With GGA-PBEsol, we obtain for Hf2IrNi3 in R-3m a formation energy of -0.61 eV per atom.

Calculations on Lu2S in P63mc with HSE06 yield a formation energy of -1.33 eV per atom.

Calculations on Ti3Co in P63/mmc with GGA-PBEsol yield a formation energy of -0.05 eV per atom.

With HSE06, we obtain for Zr3RuAl3Sn2 in P-62m (remark: doubtful: it includes the strain energy of another functional's geometry) a formation energy of -0.61 eV per atom.